tetragonal Mg₂GeO₄ (magnesium orthogermanate) (space group I4₁/amd), Ti_{Mg} defect, 1 in every 8 substituted / PBEsol+DMFT / maximum dynamically screened moment of a d shell in the paramagnetic state: 1.872 μB / instantaneous d-shell moment (maximum over sites): 2.047 μB
ZrVSe4 (space group P2/m), sheet, 2 layers / PBEsol+DMFT / maximum dynamically screened moment of a d shell in the paramagnetic state: 1.144 μB / instantaneous d-shell moment (maximum over sites): 2.042 μB / quasiparticle mass renormalisation: 1.987
tetragonal V₂Pd₉Bi (space group P4/mmm) / PBEsol+DMFT / maximum dynamically screened moment of a d shell in the paramagnetic state: 1.940 μB / instantaneous d-shell moment (maximum over sites): 2.544 μB
Ti2SiGe3 (space group C222), neutral Si vacancy, 36-atom cell / PBEsol+DMFT / maximum dynamically screened moment of a d shell in the paramagnetic state: 0.166 μB / instantaneous d-shell moment (maximum over sites): 1.639 μB
cubic ZrFeNi₄ (space group F4̄3m) / PBEsol+DMFT / maximum dynamically screened moment of a d shell in the paramagnetic state: 2.604 μB / instantaneous d-shell moment (maximum over sites): 2.770 μB
tetragonal Pd₂NiAu (space group P4/mmm) / PBEsol+DMFT / maximum dynamically screened moment of a d shell in the paramagnetic state: 0.792 μB / instantaneous d-shell moment (maximum over sites): 1.058 μB
tetragonal Li₄Cd₄TiAg (space group P4/m) / PBEsol+DMFT / maximum dynamically screened moment of a d shell in the paramagnetic state: 1.406 μB / instantaneous d-shell moment (maximum over sites): 2.191 μB / quasiparticle mass renormalisation: 1.882
tetragonal Ni₈Te (space group I4/mmm) / PBEsol+DMFT / maximum dynamically screened moment of a d shell in the paramagnetic state: 0.238 μB / instantaneous d-shell moment (maximum over sites): 1.022 μB / quasiparticle mass renormalisation: 1.976
(110)-oriented monoclinic Sn₂MnTe₄ surface (space group C2/m), 11.7 Å slab / PBEsol+DMFT / maximum dynamically screened moment of a d shell in the paramagnetic state: 3.848 μB / instantaneous d-shell moment (maximum over sites): 3.954 μB
monoclinic V₂Sn₃Te₁₀ (space group C2/m) / PBEsol+DMFT / maximum dynamically screened moment of a d shell in the paramagnetic state: 1.105 μB / instantaneous d-shell moment (maximum over sites): 2.176 μB / quasiparticle mass renormalisation: 1.553
D019 Ti₃In, Ga_{In} defect, 1 in every 6 substituted / PBEsol+DMFT / maximum dynamically screened moment of a d shell in the paramagnetic state: 0.253 μB / instantaneous d-shell moment (maximum over sites): 1.694 μB
rhombohedral Co₂CuAl₂ (space group R3̄m), neutral V_{Cu} defect, supercell of 35 atoms / PBEsol+DMFT / maximum dynamically screened moment of a d shell in the paramagnetic state: 0.604 μB / instantaneous d-shell moment (maximum over sites): 1.529 μB
MnFe6Ga (space group P-6m2), neutral Fe vacancy (site 1 of 2), 24-atom cell / PBEsol+DMFT / maximum dynamically screened moment of a d shell in the paramagnetic state: 1.234 μB / instantaneous d-shell moment (maximum over sites): 2.501 μB
Hf6Fe5Rh (space group C2/m) / PBEsol+DMFT / maximum dynamically screened moment of a d shell in the paramagnetic state: 0.327 μB / instantaneous d-shell moment (maximum over sites): 1.677 μB
CaCo2SiP (space group I4mm) / PBEsol+DMFT / maximum dynamically screened moment of a d shell in the paramagnetic state: 0.161 μB / instantaneous d-shell moment (maximum over sites): 1.361 μB
(100)-oriented tetragonal Mn₂CrGeN surface (space group I4/mcm), 5.2 Å slab / PBEsol+DMFT / maximum dynamically screened moment of a d shell in the paramagnetic state: 3.209 μB / instantaneous d-shell moment (maximum over sites): 3.437 μB
tetragonal NbFe₂Pd (space group P4/mmm) / PBEsol+DMFT / maximum dynamically screened moment of a d shell in the paramagnetic state: 1.226 μB / instantaneous d-shell moment (maximum over sites): 2.116 μB
monoclinic Nb₄MoGe₃ (space group C2/c), neutral Ge_{Mo} defect, supercell of 32 atoms / PBEsol+DMFT / maximum dynamically screened moment of a d shell in the paramagnetic state: 0.105 μB / instantaneous d-shell moment (maximum over sites): 1.758 μB
rhombohedral Mo₃Se₃I (space group R3̄), neutral Se_{I} defect, supercell of 28 atoms / PBEsol+DMFT / maximum dynamically screened moment of a d shell in the paramagnetic state: 0.175 μB / instantaneous d-shell moment (maximum over sites): 1.740 μB
cubic TaCo₂Al (space group Fm3̄m), Pd_{Ta} defect, 1 in every 8 substituted / PBEsol+DMFT / maximum dynamically screened moment of a d shell in the paramagnetic state: 0.434 μB / instantaneous d-shell moment (maximum over sites): 1.443 μB
(100)-oriented tetragonal MnCoGa surface (space group I4mm), 4.4 Å slab / PBEsol+DMFT / maximum dynamically screened moment of a d shell in the paramagnetic state: 3.800 μB / instantaneous d-shell moment (maximum over sites): 3.895 μB
orthorhombic HfMnInS₃ (space group Cmcm), neutral V_{In} defect, supercell of 36 atoms / PBEsol+DMFT (remark: not the ground state) / maximum dynamically screened moment of a d shell in the paramagnetic state: 3.870 μB / instantaneous d-shell moment (maximum over sites): 3.967 μB
tetragonal Ta₂Cr (space group I4/mmm) / PBEsol+DMFT / maximum dynamically screened moment of a d shell in the paramagnetic state: 0.303 μB / instantaneous d-shell moment (maximum over sites): 1.872 μB / quasiparticle mass renormalisation: 1.175
CaRhFeAsP (space group C2) / PBEsol+DMFT / maximum dynamically screened moment of a d shell in the paramagnetic state: 0.555 μB / instantaneous d-shell moment (maximum over sites): 1.810 μB / quasiparticle mass renormalisation: 1.460
calcium titanate-type magnesium aluminate, Ti_{Mg} defect, 1 in every 6 substituted / PBEsol+DMFT / maximum dynamically screened moment of a d shell in the paramagnetic state: 1.911 μB / instantaneous d-shell moment (maximum over sites): 2.022 μB
NbWCrN3 (space group Cm), Al substituting for Cr, 1 in 4 / PBEsol+DMFT / maximum dynamically screened moment of a d shell in the paramagnetic state: 2.571 μB / instantaneous d-shell moment (maximum over sites): 2.916 μB
orthorhombic VCr₂AlB₄ (space group Pmmm) / PBEsol+DMFT / maximum dynamically screened moment of a d shell in the paramagnetic state: 0.230 μB / instantaneous d-shell moment (maximum over sites): 1.885 μB
Li3NbO4 (space group I-43m), Mn substituting for Li, 1 in 12 / PBEsol+DMFT / maximum dynamically screened moment of a d shell in the paramagnetic state: 4.649 μB / instantaneous d-shell moment (maximum over sites): 4.690 μB
tetragonal Ba₃Fe₂O₅Te (space group P4/mmm), neutral V_{Fe} defect, supercell of 33 atoms / PBEsol+DMFT (remark: not the ground state) / maximum dynamically screened moment of a d shell in the paramagnetic state: 4.591 μB / instantaneous d-shell moment (maximum over sites): 4.635 μB
Ti2Ru3Ni2Al3 (space group P4mm) / PBEsol+DMFT / maximum dynamically screened moment of a d shell in the paramagnetic state: 0.078 μB / instantaneous d-shell moment (maximum over sites): 1.575 μB / quasiparticle mass renormalisation: 1.153
tetragonal TiZnIn₂ (space group P4/mmm), Mn_{Ti} defect, doped with 12.5% manganese / PBEsol+DMFT / maximum dynamically screened moment of a d shell in the paramagnetic state: 3.393 μB / instantaneous d-shell moment (maximum over sites): 3.545 μB
tetragonal ZrRuIr₂ (space group P4/mmm) / PBEsol+DMFT / maximum dynamically screened moment of a d shell in the paramagnetic state: 0.210 μB / instantaneous d-shell moment (maximum over sites): 1.542 μB / quasiparticle mass renormalisation: 1.104